Computed values

Formula, Symmetry, Case, measured, Theory, Result
Ag2Au3Zn3, P4mm, (104) surface, -, DFT-r2SCAN, surface energy 0.91 J/m²
NiGd, #63, transition: Curie, Curie temperature 73 K, "r2SCAN+U linear response, Monte Carlo", Curie temperature by linear response 228 K
HgCu2GeSeS3, #8, temperature: 300, -, DFT-HSE06, lattice thermal conductivity along c at 300 K by the Boltzmann equation in HSE06 1.88 W/(m K)
Zr6Ge2O, #128, -, -, "r2SCAN, from the optical spectrum", plasma energy of the free electrons 2.38 eV
ZnBeTe2, I-42d, carriers: electrons, -, "PBEsol, with HSE06's band energies", "electron mobility from full matrix elements, along the best axis 250 cm²/(V s); electron mobility in the basal plane, where the crystal is tetragonal, trigonal or hexagonal 250 cm²/(V s); electron mobility along c, where the crystal is tetragonal, trigonal or hexagonal 69 cm²/(V s); weighted electron mobility, the mobility times the density-of-states mass to the power 3/2 110 cm²/(V s); momentum relaxation time of electrons 42 fs; size of the Seebeck coefficient with 10¹⁸ electrons per cm³, by that model 400 μV/K"
distrontium cerium oxide (Sr2CeO4), #55, -, -, DFT-r2SCAN, lattice thermal conductivity in its best direction at 300 K by the Boltzmann equation in r2SCAN 8.08 W/(m K)
NaLiSi2O5·2H2O, #15, -, -, DFT-r2SCAN, net moment 0.00 μB per atom
AgTlO2, #166, -, -, DFT-HSE06, calculated least direct gap 0.74 eV